Calculated properties

Ge(SiH3)2(OH)-SiH3 + NH4⁺/F⁻ (aqueous Ge–Si cleavage, SiGe cluster model), direct mechanism with no adduct intermediate, 3 additional explicit waters, preformed etchant complex at 1 mol/L; ωB97M-V/C-PCM//B3LYP-D4 (remark: this method missed its lab check; no saddle was found, so a constrained structure stands in for it); Gibbs free energy of the first transition state (Ge-F bond formation and Ge-Si bond cleavage) relative to the separated reactants at 25 °C 145.3 kJ mol⁻¹
Si–O bond cleavage in SiF3-OSiH3 (a cluster model of SiO2) by F⁻ in aqueous solution, 1 extra explicit H2O, 1 M etchant, associative mechanism; DLPNO-CCSD(T)/CBS//B3LYP-D4 plus ωB97M-V/SMD solvation (remark: this method missed its lab check; no saddle was found, so a constrained structure stands in for it; with so few waters the separated reactants lie too high, so the etchant seems too reactive); Gibbs free energy difference ΔG at 25 °C of transition state 1 (Si-O formation accompanied by H transfer) with respect to the sum of the isolated reactants 29.2 kJ mol⁻¹
water-induced Ge–N bond breaking at an oxidized germanium nitride surface under aqueous conditions (cluster model: GeF3-NH2), associative pathway in pure water, 3 extra explicit H2O; PBE0-D3(BJ)/SMD//B3LYP-D4 (remark: this method missed its lab check; no saddle was found, so a constrained structure stands in for it); G_rel of the 1st TS (forming Ge–O bond, 25 °C, zero at separated reactants) 25.4 kJ mol⁻¹
aqueous-phase reaction of F⁻ with Si(SiH3)(SnH3)(OH)-H (SiGeSn cluster model) that breaks the Si-H bond, explicit solvation by 3 further H2O, 1 mol dm⁻³ etchant, by an associative mechanism; PBE0-D3(BJ)/SMD//B3LYP-D4 (remark: this method missed its lab check; no saddle was found, so a constrained structure stands in for it); G_rel of the 1st TS (forming Si–F bond, 25 °C, zero at separated reactants) 39.0 kJ mol⁻¹
H3PO4-assisted Si-N hydrolysis step in aqueous etching of SiBN (modeled by the SiF3-NHBH2 cluster), explicit solvation by 3 further H2O, 1 mol dm⁻³ etchant, by an associative mechanism; PBE0-D3(BJ)/SMD//B3LYP-D4 (remark: this method missed its lab check; no saddle was found, so a constrained structure stands in for it); G_rel of the 1st TS (forming Si–O bond, 25 °C, zero at separated reactants) 46.7 kJ mol⁻¹
aqueous reaction in which H2O2 combined with HF oxidizes the silicon–silicon bond of SiH(OH)2-SiH3 (a molecular model of silicon), stepwise oxidation by 1 molar preassociated etchant with 3 added explicit waters; PBE0-D3(BJ)/SMD//B3LYP-D4 (remark: this method missed its lab check; in ωB97M-V/SMD it lies below a neighboring minimum, so is no barrier from that side); Gibbs free energy difference ΔG at 25 °C of transition state 1 (Si-O formation accompanied by H transfer) with respect to the sum of the isolated reactants 50.9 kJ mol⁻¹
cleavage of the Mo–O bond by NH3 in water for the MoO2(OH)-OMoO2OH cluster model of MoO3, 3 additional explicit H₂O, etchant at 1 mol L⁻¹, path starting with binding of the new group at the metal center; PBE0-D3(BJ)/SMD//B3LYP-D4 (remark: this method missed its lab check; includes the metal's uptake of water; the metal may hold too few waters; forms with a further bridge, which can be much lower, were left out); Gibbs free energy difference ΔG at 25 °C of transition state 1 (Mo-N formation accompanied by H transfer) with respect to the sum of the isolated reactants 21.7 kJ mol⁻¹; ΔG of the intermediate vs. separated reactants (bond intact, new ligand other than H2O on the metal, 25 °C) -34.0 kJ mol⁻¹; Gibbs free energy of the product complex relative to the separated reactants at 25 °C -8.7 kJ mol⁻¹
Ge–Ge scission by F⁻ in aqueous media (germanium modeled as the GeH2(GeH3)–GeH3 cluster), direct reaction in 1 M etchant without forming an adduct, 6 extra explicit solvent waters; ωB97M-V/SMD//B3LYP-D4 (remark: this method missed its lab check; no saddle was found, so a constrained structure stands in for it; in ωB97M-V/SMD it lies below a neighboring minimum, so is no barrier from that side); Gibbs energy at 25 °C of transition state 1 (Ge–F formation with Ge–Ge scission) with respect to the infinitely separated reactants 126.5 kJ mol⁻¹
breaking of the silicon-silicon bond in Si(SiH3)F2-SiH3 (a molecular model of silicon) by the HF2⁻ ion in water, explicit solvation by 4 further H2O, 1 mol dm⁻³ etchant, by an associative mechanism; LC-ωPBE-D3(BJ)/SMD//B3LYP-D4 (remark: this method missed its lab check; no saddle was found, so a constrained structure stands in for it); G_rel of the 1st TS (forming Si–F bond, 25 °C, zero at separated reactants) 35.6 kJ mol⁻¹
Ge–O bond cleavage in Ge(OH)2F-OSiH3 (a cluster model of SiGe oxide) by aqueous OH⁻, explicit solvation by 3 further H2O, 1 mol dm⁻³ etchant, by an associative mechanism; LC-ωPBE-D3(BJ)/SMD//B3LYP-D4 (remark: this method missed its lab check; no saddle was found, so a constrained structure stands in for it; in ωB97M-V/SMD it lies below a neighboring minimum, so is no barrier from that side); G_rel of the 1st TS (forming Ge–O bond, 25 °C, zero at separated reactants) 1.4 kJ mol⁻¹
HF2⁻-mediated aqueous cleavage of the Ge-Ge bond of GeH-Ge at a cage corner, in a ten-atom germanium cluster model capped with H mimicking a (111) face, direct reaction in 1 M etchant without forming an adduct, 3 extra explicit solvent waters; PBE0-D3(BJ)/SMD//B3LYP-D4 (remark: this method missed its lab check; no saddle was found, so a constrained structure stands in for it); Gibbs free energy of TS1 relative to the separated reactants (Ge-F formation, Ge-Ge cleavage, 2 H transfers) at 25 °C 160.9 kJ mol⁻¹
Ge–Si bond oxidation reaction between GeH(SiH3)2-SiH3 (cluster representation of SiGe) and the aqueous H2O2/HF system, stepwise oxidation by 1 molar preassociated etchant with 3 added explicit waters; PBE0-D3(BJ)/SMD//B3LYP-D4 (remark: this method missed its lab check; no saddle was found, so a constrained structure stands in for it); Gibbs free energy difference ΔG at 25 °C of transition state 1 (Si-O formation accompanied by H transfer) with respect to the sum of the isolated reactants 109.4 kJ mol⁻¹
OH⁻ attack on an In(OH)2(H2O)-PH2 cluster representing InP with In–P bond rupture in aqueous medium, microsolvated by 3 additional H2O, c(etchant) = 1 mol/L, bond hydrolysis; r2SCAN-D4/SMD//B3LYP-D4 (remark: this method missed its lab check; includes the metal's uptake of water; the metal may hold too few waters); G_rel(TS1), separated-reactant reference, In–P cleavage, 25 °C 57.5 kJ mol⁻¹; Gibbs energy of the intermediate with respect to the separated reactants at 25 °C, broken-bond species with no new non-water group on the metal 46.1 kJ mol⁻¹
cleavage of the Ge–O bond by HCl in water for the Ge(OH)-OGeOH cluster model of GeO, associative mechanism, 3 additional explicit waters, preformed etchant complex at 1 mol/L; LC-ωPBE-D3(BJ)/SMD//B3LYP-D4 (remark: this method missed its lab check; no saddle was found, so a constrained structure stands in for it); G_rel of the 1st TS (forming Ge–O bond, 25 °C, zero at separated reactants) 16.9 kJ mol⁻¹
the aqueous cleavage of the Si-O bond of SiH2(GeH3)-OH (a cluster model of SiGe) by HF2⁻, 3 further explicit waters, etchant at 1 mol/L, associative path; PBE0-D3(BJ)/SMD//B3LYP-D4 (remark: this method missed its lab check; no saddle was found, so a constrained structure stands in for it); G_rel of the 1st TS (forming Si–F bond, 25 °C, zero at separated reactants) 51.1 kJ mol⁻¹; ΔG(separated reactants → Si-O cleavage TS3) at 25 °C 35.9 kJ mol⁻¹
Si(GeH3)2(OH)-GeH3 + NH4⁺/F⁻ (aqueous Si–Ge cleavage, SiGe cluster model), associative mechanism, 3 additional explicit waters, preformed etchant complex at 1 mol/L; r2SCAN-D4/SMD//B3LYP-D4 (remark: this method missed its lab check; the vibrations don't confirm a saddle); G_rel of the 1st TS (forming Si–F bond, 25 °C, zero at separated reactants) 46.7 kJ mol⁻¹